When a (101)-oriented tetragonal copper chromite surface in I4_1/amd, tetragonal (top layer Cr, then Cu) is calculated with DFT (r2SCAN), the work function is 2.52 eV.
We ran DFT (r2SCAN) on the (10-11) surface of V2GeC in P63/mmc (ending in Ge over V and C) and found that its work function is 4.05 eV.